DFT results

GaN (P63mc) with Hf on 1.39% of the Ga sites (6.1×10²⁰ cm⁻³), periodic array of neutral dopants, at the undoped r2SCAN lattice, no spin-orbit coupling
functional: LAK on r2SCAN geometries
remark: not checked against measurements
center of gravity of the hafnium d level in the conduction band referenced to the valence band maximum: 4.81 eV
lower edge of the Hf d level in the conduction band relative to the VBM: 4.64 eV
E_top − E_VBM for the Hf d level in the conduction band: 5.07 eV
proportion of states occupied in the conduction-band Hf d level: 0.0 %
dopant (Hf) contribution to the Hf d level within the conduction band (CB): 46 %